First-principles data

[r2SCAN meta-GGA] amorphous InGaZnO₄ with a low mass density of 4.75 g cm⁻³, 17 O atoms (those within 4 Å of the defect) at an O vacancy holding two H (charge 0; as two H on metals; the missing O was bonded to 2 In, 1 Ga and 1 Zn; nearest metals Zn at 2.0 Å, Ga at 2.4 Å, In at 2.5 Å, In at 2.5 Å and Ga at 3.3 Å) (remark: not checked against measurements; a learned potential made the glass): average defect-induced change in the initial-state O 1s binding energy of the same atoms = 0.04 eV